Simulation summary

Cs2Ge2SiO7 in Cc, no. 9 / diffusion Monte Carlo on cohesion (with LDA's fixed nodes) / atomisation energy per atom calculated with diffusion QMC: 5.07 eV/atom
AgBeGaTe3 in Cc, no. 9 / diffusion Monte Carlo on cohesion (with LDA's fixed nodes) / atomisation energy per atom calculated with diffusion QMC: 3.02 eV/atom